First-principles data

- Hg2MoO4 in I4/mmm: DFT-PBE density 8.717 g/cm³, mean distance to the closest neighbouring atom 2.141 Å, length of lattice vector a 3.794 Å, average distance from the Mo site to its 4 nearest neighbors 1.897 Å
- Bi3Te2Se in P-3m1: PBE+D3(BJ) density 8.274 g/cm³, mean distance to the closest neighbouring atom 3.035 Å, length of lattice vector a 4.355 Å, c 23.49 Å, average distance from the Se site to its 3 nearest neighbors 2.896 Å
- ordered Ga<sub>0.75</sub>Al<sub>0.25</sub>P in P3m1, trigonal: DFT-PBEsol density 3.702 g/cm³, mean distance to the closest neighbouring atom 2.355 Å, length of lattice vector a 3.840 Å, c 12.65 Å, average distance from the P site to its 4 nearest neighbors 2.358 Å
- AlMo in P4/mmm, tetragonal: DFT-PBE density 6.631 g/cm³, mean distance to the closest neighbouring atom 2.715 Å, length of lattice vector a 2.715 Å, c 4.176 Å, average distance from the Mo site to its 12 nearest neighbors 2.796 Å
- tungsten trisulfide (WS<sub>3</sub>) in P4/nmm, tetragonal: DFT-PBE density 3.580 g/cm³, mean distance to the closest neighbouring atom 2.228 Å, length of lattice vector a 6.368 Å, average S-site bond length (first coordination sphere) 2.287 Å
- ordered PbTi<sub>0.5</sub>Hf<sub>0.5</sub>O<sub>3</sub> in Amm2, orthorhombic: DFT-PBEsol (remark: doubtful) density 9.247 g/cm³, c 8.247 Å, average distance from the Hf site to its 6 nearest neighbors 2.069 Å
- Ta3Nb5P8 in P3m1: DFT (r2SCAN) density 8.181 g/cm³, mean distance to the closest neighbouring atom 2.538 Å, length of lattice vector a 3.329 Å, c 26.54 Å, average distance from the P site to its 6 nearest neighbors 2.539 Å
- Ta<sub>2</sub>Nb<sub>5</sub>C<sub>7</sub> in C2/m, monoclinic: DFT-PBEsol density 9.825 g/cm³, mean distance to the closest neighbouring atom 2.215 Å, length of lattice vector a 10.43 Å, b-axis lattice constant 3.140 Å, c 9.442 Å, lattice parameter β (conventional cell) 95.67 degrees
- PdPt3Ge4 in Pm: DFT-PBE density 12.13 g/cm³, mean distance to the closest neighbouring atom 2.512 Å, length of lattice vector a 5.821 Å, b-axis lattice constant 3.725 Å, c 6.204 Å, lattice parameter β (conventional cell) 90.08 degrees
- Au<sub>3</sub>AsS<sub>3</sub> in R3c, rhombohedral: DFT-PBEsol density 8.770 g/cm³, mean distance to the closest neighbouring atom 2.309 Å, c 8.973 Å, average distance from the Au site to its 3 nearest neighbors 2.599 Å
- cubic perovskite strontium cobaltite, AFM stacking of FM (110) layers: DFT-PBE density 5.663 g/cm³, mean distance to the closest neighbouring atom 2.071 Å; vs measured: SrCoO3 (perovskite, Pm-3m): density = 5.605 g/cm³ (from unit-cell volume)
- ordered Ga<sub>0.5</sub>In<sub>0.5</sub>As<sub>0.5</sub>Sb<sub>0.5</sub> in R3m, rhombohedral: DFT (LDA) density 5.726 g/cm³, mean distance to the closest neighbouring atom 2.526 Å, length of lattice vector a 4.277 Å, c 20.94 Å, average distance from the In site to its 4 nearest neighbors 2.664 Å